{"formula": "MnCoKCl5", "sg": "C2/c", "xc": "r²SCAN+U+rVV10", "mean spins with what they induce (Co) [μB]": 3, "mean spins with what they induce (Mn) [μB]": 5}
{"formula": "SrHf2N3", "sg": "Immm", "xc": "r2SCAN meta-GGA", "formation energy [eV/atom]": -1.68}